Calculated properties

formula	space group	case	theory	remark	result	expt.
LaTh3N4	Cmmm	-	r2SCAN+rVV10	-	magnetic moment 0.0 μB per atom	-
beta-ThNi2P2	-	-	r2SCAN meta-GGA	-	formation energy -1.1 eV per atom	-
Li5Fe5Cr2O12	C2	-	HSE06 hybrid DFT	-	theoretical band gap 0.8 eV	-
FeAsO3	Pnma	-	r2SCAN+U	-	largest atomic moment 3.97 μB; magnetisation 0.00 T; lead of parallel spins over the best other order -106 meV per magnetic atom	-
GaAl2N3	Cm	(111) surface plane	r2SCAN meta-GGA	-	surface energy 2.2 J/m²	-
ScFe4Al8	I4/mmm	(111) surface plane	r2SCAN meta-GGA	-	surface energy 1.8 J/m²	-
Ge3P4	P-43m	-	r2SCAN+rVV10	-	magnetic moment 0.0 μB per atom	-
Hf3SiO8	P-43m	-	r2SCAN0	-	theoretical least direct gap 7.24 eV; density 9.32 g/cm³; energy above competing phases 71 meV/atom	-
Sc3ZnGa2	P-3m1	(0001) surface plane	r2SCAN meta-GGA	-	work function 3.9 eV	-
CaAg2O4	I4_1/a	-	HSE06 hybrid DFT	-	bulk modulus in HSE06 108.1 GPa; shear modulus in HSE06 51 GPa; Young's modulus in HSE06 133 GPa	-
HfCo2B2	I4/mmm	-	r2SCAN meta-GGA	-	density 10.56 g/cm³; energy above competing phases 14 meV/atom; cohesive energy 6.27 eV/atom; states at Fermi level 0.32 per eV per atom	-
FeAl	P4/mmm	-	r2SCAN meta-GGA	-	density 5.38 g/cm³; energy above competing phases -11 meV/atom; cohesive energy 4.38 eV/atom; states at Fermi level 0.23 per eV per atom	FeAl (Pm-3m): density = 5.6 g/cm³
GdScSi	I4/mmm	-	r2SCAN meta-GGA	-	shear modulus 52.4 GPa; Young's modulus 128 GPa	-
CoNiSi	Pnma	-	r2SCAN meta-GGA	the magnetic order is undecided	magnetic moment 0.0 μB per atom	-
orthorhombic LaScO3	Pnma	-	derived from the RPA on the volume (on r2SCAN's orbitals)	-	density by the RPA 5.80 g/cm³	density = 5.786 g/cm³ (perovskite, from unit-cell volume)
Ca5Co3Si4O16	P-1	-	r2SCAN+U	-	volume 13 Å³ per atom	-
Bi2CdO5	Pbca	-	r2SCAN meta-GGA	-	shear modulus 38 GPa; Young's modulus 100 GPa	-
chalcopyrite MgSiAs2	I-42d	-	AFQMC on cohesion (against r2SCAN+rVV10)	-	correction by AFQMC to the cohesive energy -0.14 eV per atom	-
Tl2HgSnTe4	I-42m	-	G₀W₀@r2SCAN	-	least direct gap by G0W0 from r2SCAN 1.02 eV; excess of the least direct gap over the band gap by G0W0 from r2SCAN 0.40 eV	-
Ca2Al2O5	Ima2	(310) surface	r2SCAN meta-GGA	may be polar	surface energy 1.6 J/m²	-
α-SrCN2	Pnma	-	r2SCAN meta-GGA	-	magnetic moment 0.0 μB per atom	-
InPO4·H2O	P-1	(010) surface plane	r2SCAN+rVV10	-	surface energy 0.6 J/m²	-
V3Fe	Fm-3m	-	r2SCAN meta-GGA	-	formation energy -0.1 eV per atom	-
Sr2HfS4	Pbca	-	r2SCAN+rVV10	-	magnetic moment 0.0 μB per atom	-